DFT results

formula  system  functional  remark  ionisation energy [eV]
ordered GaSe0.5S0.5  freestanding sheet, -1% uniaxial strain along a shortest lattice vector  HSE06  doubtful  6.47